Simulation summary

Task: estimate the LDA result for 1T-TaSe2 (P-3m1) (-2% biaxial strain in the (0001) plane).
Answer: average DOS within approximately ±0.2 eV of the Fermi level 0.458 states/eV per atom and average Fermi velocity 6.273 10⁵ m/s

Q: What does PBEsol give for L10 TiGa (+2.4% (001) biaxial strain, out-of-plane dimension fixed)?
A: The average DOS within approximately ±0.2 eV of the Fermi level is 0.751 states/eV per atom, the average Fermi velocity is 4.084 10⁵ m/s and the energy relative to the unstrained structure is 13.75 meV per atom.

Q: What does LDA (VWN) give for TiMoN2 (P3m1)?
A: The average DOS within approximately ±0.2 eV of the Fermi level is 0.441 states/eV per atom and the average Fermi velocity is 2.410 10⁵ m/s.

Task: estimate the LDA result for Sb3Ga2P4As (R3m).
Answer: average DOS within approximately ±0.2 eV of the Fermi level 0.185 states/eV per atom

Task: estimate the LDA result for breithauptite (NiSb) (P63/mmc).
Answer: average DOS within approximately ±0.2 eV of the Fermi level 0.522 states/eV per atom and average Fermi velocity 6.525 10⁵ m/s

Task: estimate the PBEsol result for SiC (silicon carbide) (P6_3/mmc).
Answer: average DOS within approximately ±0.2 eV of the Fermi level 0.114 states/eV per atom and ΔE (vs. P3m1 phase) 707.6 meV per atom

Task: estimate the TPSS result for HfSi4C3Ge2 (R3m).
Answer: average DOS within approximately ±0.2 eV of the Fermi level 0.274 states/eV per atom

Task: estimate the optB88-vdW result for MgCd2Zn2Se5 (C2/m) (remark: doubtful).
Answer: average DOS within approximately ±0.2 eV of the Fermi level 0.140 states/eV per atom

Task: estimate the PBE result for Ti2S3Se (P3m1).
Answer: average DOS within approximately ±0.2 eV of the Fermi level 0.198 states/eV per atom

Task: estimate the r2SCAN result for TaWO4 (Cmmm).
Answer: average DOS within approximately ±0.2 eV of the Fermi level 0.479 states/eV per atom

Task: estimate the LDA result for GeGa2Te4 (R-3m) ((0001) in-plane biaxial strain of +1.6%).
Answer: average DOS within approximately ±0.2 eV of the Fermi level 0.416 states/eV per atom and avg. in-plane stress (+ = tension) 1.169 GPa

Task: estimate the LDA result for V3GeN (Cmcm) (under 10 GPa).
Answer: average DOS within approximately ±0.2 eV of the Fermi level 0.721 states/eV per atom

Q: What does PBE give for Co2PtSi6 (P-3m1) (in the unit cell of Co2NiSi6)?
A: The average DOS within approximately ±0.2 eV of the Fermi level is 0.218 states/eV per atom.

Q: What does PBEsol give for Mn3AlC (Pm-3m) (under uniaxial strain of -2.4% in the [110] direction)?
A: The average DOS within approximately ±0.2 eV of the Fermi level is 0.770 states/eV per atom, the spin polarization ratio near the Fermi energy is -40.85 % and the largest atomic spin magnetic moment is 1.322 μB.
When unstrained Mn3AlC (perovskite type, Pm-3m) is measured, the ordered moment is 1.25 μB (for Mn).

Q: What does AM05 give for Cd3B2Sn3C2 (P-6m2) (remark: doubtful)?
A: The average DOS within approximately ±0.2 eV of the Fermi level is 0.235 states/eV per atom.

Q: What does WC give for RuTi2 (Fm-3m)?
A: The average DOS within approximately ±0.2 eV of the Fermi level is 1.488 states/eV per atom.